DFT results

[HSE06] monoclinic Ca5CoO6 (C2/m, #12), F_O (site 2 of 2), 1/18 substitution: calculated HOMO-LUMO gap = 1.063 eV, total magnetization of the cell = 8 μB, highest spin magnetic moment among all atomic sites = 2.744 μB
[HSE06] Li3VF6 (C2/c), neutral V-on-Li antisite (site 5 of 5), 60-atom cell: calculated HOMO-LUMO gap = 0.051 eV, total magnetization of the cell = 16 μB, highest spin magnetic moment among all atomic sites = 2.345 μB
[HSE06] orthorhombic Al3Ga5P8 (Pmm2, #25), V_P⁰ (site 2 of 5), supercell size: 32 atoms: calculated HOMO-LUMO gap = 0.000 eV
[BEEF-vdW] inverse perovskite InNTi3: calculated HOMO-LUMO gap = 0.000 eV
[RS-DDH] monoclinic Al5In3N8 (Cm, #8), Sn_Al (site 4 of 5), 1/10 substitution: calculated HOMO-LUMO gap = 0.000 eV
[r2SCAN+D3(BJ)-ATM] trigonal Al4In2N3P3 (P3m1, #156), V_N⁰ (site 2 of 3), supercell size: 48 atoms (remark: doubtful: the moment doesn't fit the electron count, so bands are partly filled on this k-mesh): calculated HOMO-LUMO gap = 0.000 eV
[PBEsol+D3(BJ)] CuAu-type CuInS2: calculated HOMO-LUMO gap = 0.000 eV
[WC] tetragonal AgGaHg2Te4 (I-42m, #121): calculated HOMO-LUMO gap = 0.060 eV
[HSE06] tetragonal Al5GaP6 (P-4m2, #115), V_P⁰ (site 2 of 3), supercell size: 48 atoms: calculated HOMO-LUMO gap = 0.000 eV, highest spin magnetic moment among all atomic sites = 0.051 μB
[SOGGA] tetragonal Ge2O8ScTa (I-4m2, #119), N_O (site 1 of 2), 1/32 substitution: calculated HOMO-LUMO gap = 0.558 eV
[DD-r2SCANH] rhombohedral BiBr6CsLi2 (R-3, #148), Ni_Li, 1/6 substitution: calculated HOMO-LUMO gap = 2.829 eV, total magnetization of the cell = 1 μB, highest spin magnetic moment among all atomic sites = 0.971 μB
[r2SCAN+D3(BJ)-ATM] triclinic Ga3In5Sb8 (P1, #1): calculated HOMO-LUMO gap = 0.000 eV